Ca3Pd2 (R-3), H_i | BEEF-vdW | single-atom hydrogen binding energy in the host 0.52 eV | volume change on inserting one H atom -7.4 Å^3 | ΔM_tot of the cell on adding one H atom 0.00 μB
BaCu8P4 (I4/m), H_i | r2SCAN meta-GGA | single-atom hydrogen binding energy in the host -0.78 eV | volume change on inserting one H atom 6.7 Å^3 | ΔM_tot of the cell on adding one H atom 0.00 μB
HoNiHg (Cmcm), H_i | r2SCAN meta-GGA (remark: 4f moments left out) | single-atom hydrogen binding energy in the host 0.38 eV | volume change on inserting one H atom 2.4 Å^3 | ΔM_tot of the cell on adding one H atom 0.00 μB
Fe5Ge (P-3m1), H_i | r2SCAN meta-GGA | single-atom hydrogen binding energy in the host -0.38 eV | volume change on inserting one H atom 2.1 Å^3 | ΔM_tot of the cell on adding one H atom -0.34 μB | loss of net moment upon insertion of a single hydrogen atom 0.34 μB
ThSi2-type yttrium disilicide, H_i | r2SCAN meta-GGA | single-atom hydrogen binding energy in the host -0.75 eV | volume change on inserting one H atom 2.9 Å^3 | ΔM_tot of the cell on adding one H atom 0.00 μB
Zr4CuSi (P4/mcc), H_i | r2SCAN meta-GGA | single-atom hydrogen binding energy in the host 0.89 eV | volume change on inserting one H atom 2.7 Å^3 | ΔM_tot of the cell on adding one H atom -0.27 μB
NiAs-type platinum monobismuthide (P63/mmc), H_i | r2SCAN+rVV10 | single-atom hydrogen binding energy in the host -0.76 eV | volume change on inserting one H atom 7.8 Å^3 | ΔM_tot of the cell on adding one H atom 0.00 μB
RuZn6 (Fm-3m), interstitial H | r2SCAN meta-GGA (remark: in a cell of 14 atoms) | single-atom hydrogen binding energy in the host -0.59 eV | volume change on inserting one H atom 2.9 Å^3
Y3Ni19B10 (C2/m), H_i | r2SCAN meta-GGA | single-atom hydrogen binding energy in the host -0.18 eV | volume change on inserting one H atom 2.4 Å^3 | ΔM_tot of the cell on adding one H atom 0.00 μB
RbFe2P2 (I4/mmm), H_i | r2SCAN meta-GGA (remark: may include the filling of a band) | single-atom hydrogen binding energy in the host -0.45 eV
RbIr2Sb2 (I4/mmm), H_i | r2SCAN+rVV10 | single-atom hydrogen binding energy in the host -0.53 eV | volume change on inserting one H atom 2.2 Å^3 | ΔM_tot of the cell on adding one H atom 0.00 μB
VAl5 (P6322), H_i | r2SCAN meta-GGA | single-atom hydrogen binding energy in the host -0.24 eV | volume change on inserting one H atom 0.1 Å^3 | ΔM_tot of the cell on adding one H atom 0.32 μB